Simulation summary

With PBE0@PBE, we obtain for Ca4NSbBr2 [I-4m2, tetragonal] (at 1 GPa) a calculated band gap of 2.97 eV. With PBE0, we obtain for LaY3O6 [Pm] a calculated band gap of 6.21 eV.